First-principles data

Al0.0625In0.9375P/Ga0.4375In0.5625As on InP(001) by HSE06+SOC -> electron barrier from the first layer into the second -0.413 eV, hole barrier from the first layer into the second -0.469 eV, calculated first layer's gap 1.483 eV, calculated second layer's gap 0.601 eV
CdSe(110) [F-43m] deposited on ZnSnSb2(110) [I-42d] by r2SCAN+rVV10 -> work of separation 1.04 J/m², shortest distance across 2.47 Å, interface dipole 0.21 eV
crystalline Ru3Ni on amorphous HfO2 with 7 O/nm² between them by DFT (r2SCAN) (remark: a learned potential made the glass; this method failed its lab check) -> effective work function 5.426 eV
HfMo2/Si(111) stack by DFT (r2SCAN) -> interface energy 0.14 J/m²
LaB6 on AlSb(110) by DFT (r2SCAN) -> interface energy 1.33 J/m²
Cu on Ga2AsSb(001) by r2SCAN with HSE06 band edges (remark: this method failed a lab check: a barrier's change between two contacts on one III–V crystal; this method failed a lab check: a barrier's change between two nitrides or other such compounds on Si or Ge) -> electron barrier 0.16 eV, hole barrier 0.25 eV
AlAs(110) [F-43m] deposited on HfO2(110) [Pca21] by r2SCAN+rVV10 -> work of separation 1.34 J/m², shortest distance across 1.78 Å, interface dipole 2.07 eV
C49-TiSi2(010)/Si(001):S_Si, interface site, 1.69×10¹⁴ per cm² by hybrid DFT (HSE06) (remark: a nearly equal site gives another shift; the contact is strongly strained; the reference site may not be converged; an idealized interface; the same calculation in r2SCAN failed its lab check) -> segregation energy (from the interior of Si) -3.39 eV, segregation energy (from the interior of C49-TiSi2) -2.57 eV, partition energy (inside C49-TiSi2 less inside Si) -0.82 eV
GdB6/Ga2AsSb(001) stack by r2SCAN with HSE06 band edges (remark: this method failed its lab check; 4f levels left out) -> electron barrier 0.05 eV, hole barrier 0.36 eV
Mo3Si/3C-SiC(100) stack by r2SCAN with HSE06 band edges (remark: this method failed its lab check) -> electron barrier 0.43 eV, hole barrier 1.79 eV
Al0.0625Ga0.9375As0.125Sb0.875/GaSb on GaSb(001) by HSE06+SOC -> electron barrier from the first layer into the second 0.123 eV, hole barrier from the first layer into the second -0.042 eV, calculated first layer's gap 0.508 eV, calculated second layer's gap 0.589 eV
PrMg2(100) [Fd-3m] deposited on VN(100) [Fm-3m] by r2SCAN+rVV10 -> work of separation 1.51 J/m², shortest distance across 2.21 Å, contact potential -0.69 eV
ScSi(001) [Cmcm] deposited on YAlO3(001) [Pnma] by r2SCAN+rVV10 (remark: this method failed a lab check: work of separation) -> work of separation 1.60 J/m²
YSi2(001) [I41/amd] deposited on SnO(001) [P4/nmm] by r2SCAN+rVV10 (remark: this method failed a lab check: work of separation) -> work of separation 1.00 J/m²
Pm-3m HoTl(110) on I-4 ZnAl2Se4(100) by r2SCAN+rVV10 -> shortest distance across 2.71 Å, interface dipole -1.49 eV
MoSi2/Si(110) stack, with Pt segregation by DFT (r2SCAN) -> interface energy 1.21 J/m²
Pnma TiSi(110) on P21/c La2SiO5(10-1) by r2SCAN+rVV10 -> shortest distance across 1.92 Å, interface dipole 1.13 eV
Ta5Si3(110) [I4/mcm] deposited on RbCaF3(110) [Pm-3m] by r2SCAN+rVV10 -> shortest distance across 2.04 Å, interface dipole 1.42 eV
Ta3Sn/α-Ga2O3(11-20) stack by DFT (r2SCAN) -> interface energy -2.29 J/m²
Ag2ZnSnS4(001) [I-42m]/HfO2(001) [P42/nmc] heterointerface by r2SCAN+rVV10 with HSE06 band edges -> valence offset (film less substrate) 3.60 eV, conduction offset (film less substrate) -1.38 eV
InGaP2(001) [P-4m2] [zincblende (100)]/ZnS(10-10) [P63mc] [4H polytype] heterointerface by r2SCAN+rVV10 with HSE06 band edges -> valence offset (film less substrate) 0.99 eV, conduction offset (film less substrate) -0.67 eV
CuAlS2(110) [I-42d]/Si(110) [Fd-3m] heterointerface, fit 2 by hybrid DFT (HSE06) (remark: not checked against measurements) -> valence offset (film less substrate) -1.19 eV, conduction offset (film less substrate) 0.81 eV
R32 Ni3Se2(10-11) on I41/amd ZrSiO4(110) by r2SCAN+rVV10 -> shortest distance across 2.07 Å, interface dipole 0.02 eV
Zn0.8125Mg0.1875O/ZnO on GaN(0001) by HSE06+SOC -> electron barrier from the first layer into the second -0.246 eV, calculated first layer's gap 2.844 eV, calculated second layer's gap 2.459 eV